An O atom (bonded to H and P; one of 2 alike) of intact adsorbed BuPO3H2 on pristine Cu(111) (coverage = 0.67/nm2) was studied in r2SCAN+rVV10, where its bonded O–H distance equals 0.98 angstrom, its bonded O–P distance equals 1.58 angstrom and its height h above the top non-H atom of the adsorbate-free slab equals 3.1 angstrom.
An O atom (bonded to H and C; donating an H bond to N) of intact adsorbed hexafluoroacetylacetone (enol) on pristine AlN(10-10) (coverage = 1.08/nm2) was studied in r2SCAN+rVV10 (remark: at best metastable, as a reacted form is lower), where its bonded O–H distance equals 1.01 angstrom, its bonded O–C distance equals 1.41 angstrom, its H···N hydrogen-bond length (as donor) equals 1.73 angstrom and its height h above the top non-H atom of the adsorbate-free slab equals 2.1 angstrom.
Within r2SCAN+rVV10, a surface O atom (bonded to H and Si, and to Al of the adsorbate; donating an H bond to O; level with the adsorbate-free surface's top heavy atom) beside intact adsorbed Al(iPr)3 on SiO2(101) (α-cristobalite, single SiOH: 4.9 nm⁻²) (coverage = 0.61/nm2) is found to have a bonded O–H distance of 0.97 angstrom, a bonded O–Si distance of 1.67 angstrom, an O–Al bond length to the adsorbate of 2.00 angstrom and a H···O hydrogen-bond length (as donor) of 2.22 angstrom.
Within r2SCAN+rVV10, a surface O atom (bonded to H and 2 Ti; 1.3 Å below the adsorbate-free surface's top heavy atom) beside intact adsorbed Si(nPr)(OMe)3 on OH-terminated anatase TiO2(001) (4.7 terminal OH nm⁻²) (coverage = 0.78/nm2) (remark: the real surface's full reconstruction is left out) is found to have a bonded O–H distance of 0.97 angstrom, a shortest O–Ti bond length of 1.92 angstrom and a largest bonded O–Ti distance of 2.17 angstrom.
A surface O atom (bonded to H and 2 La; accepting an H bond from O; 0.2 Å above the adsorbate-free surface's top heavy atom) beside intact adsorbed MeOH on hydroxylated hexagonal La2O3(0001) surface at a coverage of 10.0 OH nm⁻² (coverage = 0.83/nm2) was studied in r2SCAN+rVV10 (remark: one of several forms of this termination; the surface is metastable, as it has a lower form; a bond of the surface opens), where its bonded O–H distance equals 0.96 angstrom, its shortest O–La bond length equals 2.55 angstrom, its largest bonded O–La distance equals 2.57 angstrom and its length of the hydrogen bond accepted from oxygen, measured between H and the acceptor equals 1.52 angstrom.
Within r2SCAN+rVV10, a surface O atom (bonded to H and Zn, and to Sn of the adsorbate; accepting an H bond from O, donating an H bond to O; 0.7 Å above the adsorbate-free surface's top heavy atom) beside the adsorbed product of the step O-Sn(iPr)(NMe2)2* + H2O → O-Sn(iPr)(NMe2)(OH)* + HNMe2 (earlier: Sn(iPr)(NMe2)3 binds at O-H and loses NMe2 as HNMe2) on hydroxyl-terminated wurtzite ZnO(0001) with bridging OH at a surface density of 5.6 nm⁻² (coverage = 0.92/nm2) (remark: the slab has an unscreened polarization field; the product may have lower forms) is found to have a bonded O–H distance of 0.97 angstrom, a bonded O–Zn distance of 2.02 angstrom, an O–Sn bond length to the adsorbate of 2.20 angstrom, a H···O hydrogen-bond length (as donor) of 2.19 angstrom and a length of the hydrogen bond accepted from oxygen, measured between H and the acceptor of 2.28 angstrom.
Within r2SCAN+rVV10, an O atom (bonded to H and C, and to Al of the surface; accepting an H bond from O, donating an H bond to O) of intact adsorbed MeOH on hydroxyl-covered α-Al2O3(1-102) bearing 4.1 bridging and 4.1 terminal OH per nm² (coverage = 0.82/nm2) is found to have a bonded O–H distance of 1.03 angstrom, a bonded O–C distance of 1.44 angstrom, an interatomic distance of the O-Al bond (adsorbate to substrate) of 1.92 angstrom, a length of the hydrogen bond accepted from oxygen, measured between H and the acceptor of 2.27 angstrom, a H···O hydrogen-bond length (as donor) of 1.52 angstrom and a height h above the top non-H atom of the adsorbate-free slab of 0.1 angstrom.
A surface O atom (bonded to H and 2 Zr; donating an H bond to S; 0.1 Å above the adsorbate-free surface's top heavy atom) beside reacted MeSH (split into CH3S (on Zr) and H (on O)) on bare (-111) surface of monoclinic ZrO2 (coverage = 0.75/nm2) was studied in r2SCAN+rVV10 (remark: other products may be lower), where its bonded O–H distance equals 0.97 angstrom, its shortest O–Zr bond length equals 2.15 angstrom, its largest bonded O–Zr distance equals 2.19 angstrom and its H···S hydrogen-bond length (as donor) equals 2.44 angstrom.
Within r2SCAN+rVV10, an O atom (bonded to H and C, and to Hf of the surface; donating 2 H bonds to O) of intact adsorbed 2,2,6,6-tetramethyl-3,5-heptanedione (enol) on hydroxylated m-HfO2(-111) with terminal and bridging OH coverages of 2.3 and 2.3 nm⁻² (coverage = 0.57/nm2) (remark: at best metastable, as a reacted form is lower) is found to have a bonded O–H distance of 1.00 angstrom, a bonded O–C distance of 1.33 angstrom, an interatomic distance of the O-Hf bond (adsorbate to substrate) of 2.63 angstrom, a H-to-acceptor separation in the shortest hydrogen bond donated to oxygen of 1.73 angstrom and a height h above the top non-H atom of the adsorbate-free slab of 0.7 angstrom.
A surface O atom (bonded to H and Ge, and to Ga of the adsorbate; 0.1 Å below the adsorbate-free surface's top heavy atom) beside the adsorbed product of the step O-H* + GaMe3 → O-GaMe2* + CH4 on germanium (100) surface (2×1) whose dimers each carry one hydrogen atom and one OH group, with all the groups on the same side of the row (coverage = 0.78/nm2) was studied in r2SCAN+rVV10 (remark: the product may have lower forms), where its bonded O–H distance equals 0.96 angstrom, its bonded O–Ge distance equals 1.86 angstrom and its O–Ga bond length to the adsorbate equals 2.18 angstrom.